{"compound": "clean Ru(0001)", "system": "reaction Hf(NMe2)4 → Hf(NMe2)3* + NMe2* (Hf(NMe2)4 = tetrakis(dimethylamido)hafnium) at a full inhibitor layer of 1,2,4-triazole (bound by triazole → C2H3N3*; 3.8 per nm²), 1.57 nm² cell", "method": "r2SCAN+rVV10", "remark": "an unconfirmed saddle; the inhibitors move aside, over an unknown barrier", "reacting Hf···N separation at the transition state [angstrom]": 3.51, "reacting Hf···Ru separation at the transition state [angstrom]": 4.28, "reacting N···Ru separation at the transition state [angstrom]": 2.20}
{"compound": "clean Cu(111)", "system": "reaction HfCp(NMe2)3 → Hf(C5H5)(NMe2)2* + NMe2* (HfCp(NMe2)3 = (cyclopentadienyl)tris(dimethylamido)hafnium) at a full inhibitor layer of ethanol (bound by EtOH → C2H5O* + ½ H2; 4.7 per nm²), 1.48 nm² cell", "method": "r2SCAN+rVV10", "remark": "a surface atom is drawn up, over an unknown barrier; an unconfirmed saddle; includes a rearrangement of the surface; the inhibitors move aside, over an unknown barrier", "reacting Hf···N separation at the transition state [angstrom]": 3.49, "reacting Hf···Cu separation at the transition state [angstrom]": 3.50, "reacting N···Cu separation at the transition state [angstrom]": 2.62}
{"compound": "bare W(110)", "system": "reaction Hf(NMe2)4 → Hf(NMe2)3* + NMe2* (Hf(NMe2)4 = tetrakis(dimethylamido)hafnium) at a full inhibitor layer of diethyl sulfide (bound by Et2S → C2H5S* + C2H5*; 2.7 per nm²), 1.48 nm² cell", "method": "r2SCAN+rVV10", "remark": "the inhibitors move aside, over an unknown barrier", "reacting Hf···N separation at the transition state [angstrom]": 2.83, "reacting N···W separation at the transition state [angstrom]": 2.22}
{"compound": "a-Si3N4 surface bearing 4.3 NH2 groups and 4.3 NH groups per nm²", "system": "reaction N-H* + HfCl4 → N-HfCl3* + HCl at a full inhibitor layer of hexafluoroacetylacetone (enol) (bound by Hhfac + NH2* → C5HO2F6* + NH3; 1.7 per nm²), less one molecule per cell,, 1.16 nm² cell", "method": "r2SCAN+rVV10", "remark": "an unconfirmed saddle; one patch of a glass that a learned potential made; the slab has a lower form", "reacting Hf···N separation at the transition state [angstrom]": 2.08, "shorter of the two reacting N-H distances at the TS [angstrom]": 2.71, "longer of the two N-H distances involved in the reaction at the transition state [angstrom]": 4.45, "reacting Hf···Cl separation at the transition state [angstrom]": 4.75, "reacting H···Cl separation at the transition state [angstrom]": 1.29}